According to r2SCAN+rVV10, Tl2MgSe2 (P-4m2) has an average volume per atom of 28.0 Å³ per atom.
At the r2SCAN+rVV10 level, WS3 (tungsten trisulphide) (P21/m) shows an average volume per atom of 19.7 Å³ per atom.
According to r2SCAN meta-GGA, MoFeGa6 (Pmn21) has an average volume per atom of 17.8 Å³ per atom.
According to r2SCAN+rVV10, CuInI4 (P-43m) has an average volume per atom of 39.0 Å³ per atom.
According to r2SCAN meta-GGA, V12Sr19O49 (P3) has an average volume per atom of 16.5 Å³ per atom.
At the r2SCAN meta-GGA level, RuTcTi2 (P4/mmm) shows an average volume per atom of 14.6 Å³ per atom.
At the r2SCAN meta-GGA level, Pb2MgH (P4/nmm) shows an average volume per atom of 21.3 Å³ per atom.
According to r2SCAN+rVV10, Hg2BOF3 (Cm) has an average volume per atom of 16.6 Å³ per atom.
At the r2SCAN meta-GGA level, Pd2Ba3 (R3m) shows an average volume per atom of 41.4 Å³ per atom.
According to r2SCAN meta-GGA, Mo3O9·H2O (Cm) has an average volume per atom of 12.3 Å³ per atom.
According to r2SCAN meta-GGA, NaBi2InO6 (P21) has an average volume per atom of 13.6 Å³ per atom.
At the DFT (PBE) level, HgCa2Br6 (P-31m) shows an average volume per atom of 32.4 Å³ per atom.